Calculated properties

Compound  Space group  Case  Functional  Remark  ³¹P isotropic hyperfine interaction a_iso [MHz]  b(³¹P) (A∥ = a + 2b) [MHz]
zinc-blende GaP  F-43m  Si on Ga's site next to a vacancy of Ga, charge -1, spin 1/2, about C1 symmetry, nucleus: P with 4 Ga at 2.36 to 2.40 Å, 3.84 Å from the atom with the most spin  DD-PBE0 on HSE06 geometries  the isotropic part lacks core polarization  37.5  17.8
indium monophosphide (InP)  -  S dopant on a P site neighboring a P-site vacancy, charge +1, spin 1/2, about C1 symmetry, nucleus: P with 4 In at 2.54 to 2.56 Å, 2.56 Å from the atom with the most spin  r2SCAN on HSE06 geometries  this charge is never the stable one; the isotropic part lacks core polarization  141  24.0
zinc-blende carborundum  -  P dopant on a Si site neighboring a Si-site vacancy, 3C polytype, charge -1, spin 1, about Cs symmetry, nucleus: P with 4 C at 1.70 to 1.85 Å, part of the defect, 3.71 Å from the atom with the most spin  HSE06 hybrid DFT  the isotropic part lacks core polarization  0.29  0.55